## BiPSe4 [Cmcm, no. 63]
DFT-r2SCAN results
lattice parameter a: 9.169 Å
lattice parameter b: 8.053 Å
lattice constant c: 10.13 Å
calculated density: 4.938 g/cc
average nearest-neighbor distance: 2.292 Å

## VCr2As2I2 [C2/m, no. 12], (001) in-plane biaxial strain of -2%
DFT-PBEsol results
remark: doubtful: the cells may differ in a second way, such as a distortion that only some of them made, so their differences needn't come from the stated change
lattice parameter a: 13.18 Å
out-of-plane strain normal to (001): -0.647 %

## SnGe4STe4 [R3m, no. 160], (11-20) in-plane biaxial strain of -1.5%
rev-vdW-DF2 results
lattice parameter a: 4.152 Å
lattice constant c: 52.58 Å
calculated density: 5.972 g/cc
average nearest-neighbor distance: 2.813 Å
shortest bond length from S to its first coordination sphere: 2.729 Å
longest S bond length in the first coordination shell: 3.022 Å

## iron cobalt telluride (FeCoTe2) [Imm2, no. 44]
DFT-PBEsol results
lattice parameter a: 3.932 Å
lattice parameter b: 10.21 Å
lattice constant c: 6.816 Å
calculated density: 8.981 g/cc
average nearest-neighbor distance: 2.527 Å

## HgZnSSe [R3m, no. 160], +1% [11-20] uniaxial strain
DFT-PBEsol results
lattice parameter a: 4.068 Å
lattice constant c: 19.91 Å
calculated density: 6.535 g/cc
average nearest-neighbor distance: 2.405 Å
shortest bond length from Zn to its first coordination sphere: 2.308 Å
longest Zn bond length in the first coordination shell: 2.479 Å

## TeO2, sheet
DFT-PBE results
remark: doubtful
lattice parameter a: 5.424 Å
lattice parameter b: 5.780 Å
average nearest-neighbor distance: 1.941 Å
thickness excluding van der Waals radii: 4.112 Å

## erbium manganese silicide (ErMnSi) [Pnma, no. 62]
DFT-PBE results
lattice parameter a: 6.888 Å
lattice parameter b: 4.076 Å
lattice constant c: 7.674 Å

## ordered FeGa1.5Al1.5 [P2/m, no. 10]
DFT-PBE results
lattice parameter a: 6.276 Å
lattice parameter b: 6.481 Å
lattice constant c: 6.285 Å
calculated density: 5.220 g/cc
average nearest-neighbor distance: 2.381 Å
angle β between the conventional lattice vectors a and c: 90.20 deg